Calculated properties

the reaction SiCl4* → SiCl3* + Cl* on Si-terminated Mo3Si(110) precovered with 5.9 I per nm² (1.35 nm² cell) was studied in rev-vdW-DF2 (remark: the layer rearranges into a higher form than its reference, and a lower one may exist; DFT didn't follow the whole path), where its Cl-Si separation at the saddle point for the dissociating bond equals 2.19 angstrom, its absolute value of the transition-state imaginary frequency, frozen slab equals 99 1/cm, its net Bader charge of the adsorbate at the transition state equals -0.50 e and its zero-point energy contribution to the forward activation barrier equals -0.02 eV. Within ωB97M-V/SMD//B3LYP-D4, the aqueous cleavage of the Ge-Si bond of GeH2(SiH3)-SiH3 (a cluster model of SiGe) by F⁻ (4 further explicit waters, etchant at 1 mol/L, direct path with no adduct) (remark: this method missed its lab check; the change with temperature is unreliable; ωB97M-V's barriers for Ge and SiGe are far above those from measured etch rates) is found to have a Gibbs energy of activation at 80 °C taken as the largest increase from the reactants or any preceding minimum of 176.6 kJ/mol and a base-10 logarithm of the per-bond Eyring rate in s⁻¹ at 80 °C and an etchant concentration of 1 mol L⁻¹ of -13.2. Within PBE0-D3(BJ) on r²SCAN+rVV10 geometries, one triplet O2 molecule in amorphous Y2Si2O7 (at one cell's lowest site, centred 2.36 Å from the nearest atom of the undisturbed glass, closest contact O to Y 2.55 Å) (remark: not checked against measurements; a learned potential made the glass; the search can miss sites where the gas takes an electron or reacts) is found to have a gas insertion energy E_ins (w.r.t. the free gas, negative for binding) of 0.43 eV. The Si–vacancy complex (Si_Ge–Va_O) in rutile GeO2 (charge +1, spin 1/2, about C2v symmetry, nucleus: Ge with 5 O at 1.83 to 1.90 Å, with the most spin, mean of 2 alike) was studied in r²SCAN on HSE06 geometries (remark: this charge is never the stable one), where its ⁷³Ge quadrupolar coupling constant equals 16.3 MHz and its spin-up minus spin-down electron count in the atom's Voronoi cell equals 0.227 electrons. The ligand transfer F* + BCl3 → Cl* + BFCl2, which hands Cl to a top Sc atom (originally bonded to 5 F) on ScF3(100), fivefold site (surface unit cell of 1.62 nm²) was studied in HSE06-D3(BJ)//r²SCAN+rVV10 (remark: not checked against measurements), where its E(most strongly bound state found) − E(separated reactants) equals -1.90 eV and its energy of the separated products relative to the most strongly bound state found equals 1.41 eV. Within optB88-vdW on rev-vdW-DF2 geometries, an ordered monolayer of the carboxylic acid C3H6O2 (R-COOH → RCOO* + ½ H2, R = ethyl) on clean Ta(110) (molecular coverage 5.21 nm⁻², 2 per periodic cell) (remark: this kind of calculation missed its lab check; such changes were mostly too negative; noisy by about 0.05 eV; a carboxylate has bent over, and binds through its carbon too) is found to have a work function shift relative to the uncoated surface of -1.21 eV. Within r²SCAN+rVV10 on r²SCAN geometries, the recoil ejection of CuN from the surface of clean Cu(111) surface after addition of 6.1 N/nm² (kick along the outward normal to the group CuN as a whole with ligands that it shared with its neighbours, which has 5 Cu-Cu, 1 Cu-N and 3 N-Cu bonds to the surface and whose Cu is outermost, 0.66 nm² cell at 0 K) (remark: the same calculation in r2SCAN missed its lab check on differences between elements' cohesive energies) is found to have an energy cost of removing a neutral CuN group with both fragment and surface held rigid of 7.68 eV. Within r2SCAN meta-GGA, O vacancy near the amorphous La2O3/amorphous HfO2 interface (with the Fermi level at the a-La2O3 VBM and O2 molecules as reference state, 3.2 Å into a-HfO2 from interface 1, 4 hafnium neighbors) (remark: one site in one model; the defect moves or rebonds away from this site; not converged with the cell's size; a lower structure may be missing; not checked against measurements) is found to have a ΔE_f, charge state +2 of -0.17 eV. the reaction Ir(acac)(CO)2* → Ir(CH3C(O)CC(CH3)O)(CO)2* + H* on Ir(211) precovered with 4.4 Al per nm² (1.82 nm² cell, acac: acetylacetonate) was studied in rev-vdW-DF2 (remark: this method missed its lab check on clean surfaces' barriers; only an estimate, as no saddle converged), where its transition-state level on the energy profile, with the gas-phase reactant as zero equals -3.78 eV and its TS energy shift, covered minus clean surface, gas-referenced equals -0.46 eV. An F atom (bonded to Cu of the surface; one of 2 alike) of reacted NF3 (split into NO (with O from the slab, with no bond to the surface) and 3 × F (on Cu)) on bare Cu2O (111) substrate (surface concentration Γ = 0.81 nm⁻²) was studied in r²SCAN ΔSCF on r²SCAN+rVV10 geometries (remark: its lab check passed, but had no case like this; another termination may be more stable; the surface is metastable, as it has a lower form; includes a rearrangement of the slab; other products may be lower; less sure, as electrons probably drifted into a level that the hole pulls down), where its F 1s core ionization energy (relative to the vacuum level of the surface with no adsorbate, calibrated using one experimental peak) equals 687.82 eV. Within HSE06 hybrid DFT, a substitutional Na impurity at the Si site (Na_Si) in alpha-quartz SiO2 [P3221] (remark: a charge may not be stable; the host's gap may be too narrow) is found to have a (+/0) CTL above the VBM of 2.91 eV, a donor ionization energy (+/0) of 4.91 eV, an acceptor ionization energy (0/−) of 2.94 eV and a (0/−) CTL below the CBM of 4.88 eV. Within HSE06 ΔSCF on HSE06+D3(BJ) geometries, an Al atom (bonded to 5 O at 1.83 to 1.99 Å; 1.8 Å from the defect's centre; 2.2 Å into the amorphous Al2O3 from the interface) at an O dangling bond (backed by one Al) (charge -1; 1.4 Å into the amorphous Al2O3 from the interface) in a stack of amorphous Al2O3/monolayer WSe2 stack (remark: atoms' shifts narrowly missed their lab check; one small model of the interface; includes a wider rearrangement of the stack; a bond of the stack has broken; the frozen core made Al's shifts 12% off in test molecules) is found to have an Al 2p binding energy shift with respect to the same atom without the defect of 0.14 eV. Within RPBE//r²SCAN+rVV10, the etch step (*Ge)2(*GeI)GeI + I(g) → (*Ge)2GeI2 + *GeI• (I• breaking the Ge-Ge dimer bond) on (2×1)-reconstructed Ge(100) carrying one I on every dimer atom (surface unit cell of 1.28 nm²) (remark: r2SCAN+rVV10 missed its lab check on barriers; a barrierless path may exist; its electronic state is in doubt; semilocal DFT tends to lower or remove radicals' barriers) is found to have an intrinsic barrier from the adsorbed state of 0.61 eV and an effective barrier, defined as the largest rise from any state to a later state of 0.63 eV. An O atom (bonded to 1 In and 3 Zn; 3.57 Å from the defect) at interstitial H (charge -1; as H on metal; nearest metals Zn at 1.6 Å, Ga at 2.9 Å, In at 3.0 Å, Zn at 3.0 Å and In at 3.5 Å) in amorphous multicomponent oxide with In, Ga and Zn cations in a mole ratio of 2:1:2 was studied in LAK on r²SCAN geometries (remark: such values missed their lab check; a learned potential made the glass; usually not the lowest form at this charge), where its ¹⁷O quadrupole coupling C_Q (eQV_zz/h) equals 3.05 MHz. Within HSE06 hybrid DFT, an As interstitial defect (As_i) in MgZnSe2 [P-4m2] (ordered structure, atoms exchanged with the bulk elements) (remark: a lower state may be missing; the guest may have taken a host atom's site; not checked against measurements) is found to have a formation energy E_f of the defect with charge +3 for a Fermi level at the top of the valence band of 0.37 eV and a formation energy E_f of the defect with charge +2 for a Fermi level at the top of the valence band of 0.91 eV. The etch step CH2F2(g) → CH2F (on 1 As) + F (on 1 In) (CH2F2 breaking its C-F bond) on adsorbate-free InAs(110) (1.57 nm² supercell) was studied in r²SCAN+rVV10, where its zero-point energy correction to the barrier relative to the adsorbed reactant equals -0.06 eV, its ZPE(TS) − ZPE(separated reactants) equals -0.04 eV, its zero-point contribution to the adsorption energy of the reactant equals 0.02 eV and its ZPE correction to the reaction energy (separated reactants → product) equals -0.03 eV. loss of CO from adsorbed Co(CH2CHCH2)(CO)3, giving Co(CH2CHCH2)(CO)2* and CO*, on Si-terminated CoSi2(111) already carrying 2.7 N(CH3)2 per nm² (1.49 nm² surface supercell) was studied in harmonic transition-state theory on r²SCAN+rVV10//rev-vdW-DF2 (remark: the same calculation in rev-vdW-DF2 missed its lab check on clean surfaces' barriers; the path may rise further; only an estimate, as no saddle converged; may be too fast, as any rise to the separated fragments isn't counted), where its log10 k_fwd (s⁻¹) at 200 °C equals 7.8, its log10 k_fwd (s⁻¹) at 300 °C equals 8.3 and its log10 k_fwd (s⁻¹) at 400 °C equals 8.7. A substitutional Mo impurity at the Ga site (Mo_Ga) in beta-Ga2O3 (6-coordinate Ga site, mean Ga–O bond length 2.00 Å, spin-only moments 0 μB (charge +3) and 1 μB (charge +2), charge +3 in a higher-lying local minimum) was studied in HISS (remark: the host also self-traps holes; such values missed their lab check), where its vertical photoluminescence energy for hole capture at charge +2 equals 0.25 eV and its optical ionization energy (vertical) for hole detrapping from charge +3 equals 2.71 eV. breaking of the Si-O bond of SiF2-O in ring SiF2O(SiH2O) (strained SiO2 cluster) by water, with H3PO4 assisting, in aqueous solution (3 extra explicit H2O, [etchant] = 1 M, associative pathway) was studied in ωB97M-V/C-PCM//B3LYP-D4 (remark: this method missed its lab check), where its relative Gibbs energy of the pre-reactive complex (25 °C, separated reactants as zero) equals 29.3 kJ/mol, its Gibbs free energy of the intermediate (adduct) relative to the separated reactants at 25 °C equals -25.8 kJ/mol and its Gibbs free energy of the product complex relative to the separated reactants at 25 °C equals -106.9 kJ/mol. Within binary-encounter-Bethe (BEB) theory on G0W0 levels//ωB97X-D3(BJ), gaseous BH2(NEt2) (name: (diethylamino)borane) (remark: not checked against measurements) is found to have a k_iz (Maxwellian, T_e = 2 eV) of 2.8e-16 m³/s, a k_iz (Maxwellian, T_e = 3 eV) of 2.6e-15 m³/s, a k_iz (Maxwellian, T_e = 5 eV) of 1.9e-14 m³/s and a k_iz (Maxwellian, T_e = 10 eV) of 1.1e-13 m³/s. The vacancy–H complex (Va_Si–H_i) in zinc-blende SiGe (chemically ordered alloy, total spin moment of 2 μ_B in the -1 charge state and 1 μ_B in the -2 charge state) was studied in r2SCAN meta-GGA (remark: the spin is unsure), where its ΔQ (-1/-2) equals 2.27 amu^½ Å and its peak atomic displacement for the -1/-2 charge-state pair equals 0.12 angstrom. the gas-phase oxidative addition Rh(C2H4)(acac) + N2H4 → Rh(C2H4)(acac)(NH2)2 (acac: acetylacetonate) was studied in PBE0-D3(BJ)//ωB97X-D3(BJ) (remark: the same calculation in ωB97M-V missed its lab check on transition metals' reaction enthalpies), where its 298 K reaction enthalpy equals -101.0 kJ/mol. An In atom (neighbours O at 2.13, 2.18, 2.22, 2.25 and 2.41 Å; H at 1.90 Å; nearest metal Zn at 3.20 Å; 1.9 Å from the defect) at interstitial H (charge -1; as H on metal; nearest metals In at 1.9 Å, In at 2.0 Å, Ga at 3.0 Å, Ga at 3.2 Å and In at 3.4 Å) in amorphous multicomponent oxide with In, Ga and Zn cations in a mole ratio of 2:3:1 was studied in LAK on r²SCAN geometries (remark: such values missed their lab check, which had only other elements; a learned potential made the glass; the structure isn't a minimum in HSE06; usually not the lowest form at this charge), where its C_Q (e²qQ/h) of ¹¹⁵In equals -234 MHz and its asymmetry η_Q of the quadrupole coupling tensor equals 0.63. gaseous Fe(CO)3 (name: tricarbonyliron) was studied in G0W0@ωB97X-D3(BJ)//ωB97X-D3(BJ) (remark: not checked against measurements), where its BE of occupied level 1 (levels counted from the highest, degeneracies grouped) equals 7.2 eV, its BE of occupied level 2 (levels counted from the highest, degeneracies grouped) equals 7.4 eV, its BE of occupied level 3 (levels counted from the highest, degeneracies grouped) equals 7.7 eV, its BE of occupied level 4 (levels counted from the highest, degeneracies grouped) equals 8.5 eV, its BE of occupied level 5 (levels counted from the highest, degeneracies grouped) equals 8.8 eV and its BE of occupied level 6 (levels counted from the highest, degeneracies grouped) equals 8.8 eV.